When HfPdAgAl (No. 216) (at 20 GPa) is calculated with r2SCAN+SOC, the DOS within ~0.2 eV of E$_{F}$ is 0.340 states/eV per atom and the mean Fermi speed is 5.496 10⁵ m/s.
We ran LDA on TaNbCN (No. 51) and found that its DOS within ~0.2 eV of E$_{F}$ is 0.442 states/eV per atom.
When Ti2Au2C (R-3m) is calculated with WC, the DOS within ~0.2 eV of E$_{F}$ is 0.461 states/eV per atom.
When Zr4AlAsN2 (P-6m2) (on the lattice of Ti4AlAsN2) is calculated with MS-B86bl, the DOS within ~0.2 eV of E$_{F}$ is 0.306 states/eV per atom.
We ran r2SCAN on SrPtCuZn (R3m) and found that its DOS within ~0.2 eV of E$_{F}$ is 0.355 states/eV per atom and its mean Fermi speed is 6.601 10⁵ m/s.
When W3Mo (Cmmm) is calculated with PBEsol, the DOS within ~0.2 eV of E$_{F}$ is 0.493 states/eV per atom.
When alpha-TiPt (+2% biaxial strain parallel to (001)) is calculated with PBEsol, the DOS within ~0.2 eV of E$_{F}$ is 1.063 states/eV per atom, the mean Fermi speed is 3.237 10⁵ m/s, the total energy per atom referenced to zero strain is 14.64 meV atom⁻¹ and the mean in-plane normal stress in the tension-positive convention is 7.236 GPa.
We ran mBEEF on Zr$_{2}$WSi$_{2}$ (No. 127) and found that its DOS within ~0.2 eV of E$_{F}$ is 0.328 states/eV per atom.
We ran r2SCAN on Ca$_{2}$Au (No. 139) (remark: doubtful) and found that its DOS within ~0.2 eV of E$_{F}$ is 0.704 states/eV per atom and its mean Fermi speed is 5.215 10⁵ m/s.
When Ag$_{5}$Cu (No. 47) is calculated with LDA, the DOS within ~0.2 eV of E$_{F}$ is 0.270 states/eV per atom.
We ran PBEsol on Cu$_{3}$AuAl$_{4}$ (No. 123) and found that its DOS within ~0.2 eV of E$_{F}$ is 0.309 states/eV per atom.
We ran rMS-RPBEl on Ag2Cu5 (I4/mmm) and found that its DOS within ~0.2 eV of E$_{F}$ is 0.292 states/eV per atom.
When Hf$_{2}$V$_{3}$Cr (No. 166) is calculated with PBEsol, the DOS within ~0.2 eV of E$_{F}$ is 1.486 states/eV per atom, the G$_{VRH}$ is 34.12 GPa, the aggregate Young's modulus Y (VRH) is 95.91 GPa, the elastic tensor component C$_{11}$ is 212.0 GPa, the elastic tensor component C$_{12}$ is 134.1 GPa and the elastic tensor component C$_{13}$ is 150.1 GPa.
When SrYIn$_{4}$ (No. 119) is calculated with OFR2, the DOS within ~0.2 eV of E$_{F}$ is 0.589 states/eV per atom.
We ran LAK on AlGa$_{3}$N$_{2}$Sb$_{2}$ (No. 156) and found that its DOS within ~0.2 eV of E$_{F}$ is 0.187 states/eV per atom.
When MgHf3N (Pm-3m) is calculated with HSE06, the DOS within ~0.2 eV of E$_{F}$ is 0.516 states/eV per atom.
We ran r2SCAN+D3(BJ) on Ge$_{3}$S$_{3}$SeTe$_{2}$ (No. 157) and found that its DOS within ~0.2 eV of E$_{F}$ is 0.461 states/eV per atom.
We ran PBEsol on PtNi$_{5}$ (No. 187) and found that its DOS within ~0.2 eV of E$_{F}$ is 1.978 states/eV per atom, its spin polarisation near the Fermi level is -81.67 % and its largest atomic spin magnetic moment is 0.727 μB.
We ran LDA on Ge$_{2}$SiC (No. 115) (at 6 GPa) and found that its DOS within ~0.2 eV of E$_{F}$ is 0.061 states/eV per atom.
When Pd$_{2}$Fe$_{7}$ (No. 162) (in the unit cell of Co$_{2}$Fe$_{7}$) is calculated with LAK, the DOS within ~0.2 eV of E$_{F}$ is 0.594 states/eV per atom, the spin polarisation near the Fermi level is -68.06 % and the largest atomic spin magnetic moment is 2.666 μB.
We ran MS-B86bl on Hf$_{6}$CNO (No. 149) and found that its DOS within ~0.2 eV of E$_{F}$ is 0.645 states/eV per atom.
We ran N12 on Ga$_{4}$N$_{2}$PSb (No. 8) and found that its DOS within ~0.2 eV of E$_{F}$ is 0.251 states/eV per atom.
When LiO$_{8}$ (No. 5) (-2.4% biaxial strain parallel to (001)) is calculated with r2SCAN, the DOS within ~0.2 eV of E$_{F}$ is 0.245 states/eV per atom, the total energy per atom referenced to zero strain is 4.192 meV atom⁻¹ and the mean in-plane normal stress in the tension-positive convention is -3.071 GPa.
We ran optB88-vdW on TaHf$_{2}$Mo$_{3}$Al$_{2}$ (No. 5) and found that its DOS within ~0.2 eV of E$_{F}$ is 1.109 states/eV per atom.
When Ta$_{2}$Li (No. 11) (at 20 GPa) is calculated with PBEsol, the DOS within ~0.2 eV of E$_{F}$ is 0.789 states/eV per atom.
We ran HSEsol on InAu$_{2}$Bi (No. 6) (at 8 GPa) (remark: doubtful: it relaxed to a cell whose proportions differ from the given one's by over 8%) and found that its DOS within ~0.2 eV of E$_{F}$ is 0.321 states/eV per atom and its mean Fermi speed is 10.28 10⁵ m/s.
We ran v2-sregTM on ordered NbSe$_{0.75}$S$_{0.25}$ (No. 187) (remark: doubtful: the average over energy may be far from the value at the Fermi level itself, and can even change the other way) and found that its DOS within ~0.2 eV of E$_{F}$ is 0.529 states/eV per atom.
When TaW$_{5}$ (No. 65) (-3.6% [001] uniaxial strain, lateral dimensions fixed) is calculated with r2SCAN, the DOS within ~0.2 eV of E$_{F}$ is 0.332 states/eV per atom, the total energy per atom referenced to zero strain is 34.09 meV atom⁻¹ and the σ$_{uniaxial}$ (tensile > 0) is -19.63 GPa.
When VPtGa (No. 194) is calculated with LDA (remark: not the ground state; doubtful), the DOS within ~0.2 eV of E$_{F}$ is 1.098 states/eV per atom.
When CdAgCu (No. 107) is calculated with r2SCAN, the DOS within ~0.2 eV of E$_{F}$ is 0.261 states/eV per atom, the directionally averaged bare plasma frequency is 8.946 eV, the intraband plasma frequency ω$_{p}$ (E ∥ ab) is 9.207 eV, the free-carrier plasma energy in the c direction is 8.400 eV, the ρ$_{0λ}$ averaged over transport directions is 8.460 10⁻¹⁶ Ω m² and the ab-plane ρ × λ is 8.036 10⁻¹⁶ Ω m².
We ran LAK on YGaH$_{6}$ (No. 166) (-1% biaxial strain parallel to (0001)) and found that its DOS within ~0.2 eV of E$_{F}$ is 0.056 states/eV per atom.
When HfNb2Au (P4/mmm) is calculated with WC+SOC, the DOS within ~0.2 eV of E$_{F}$ is 0.854 states/eV per atom.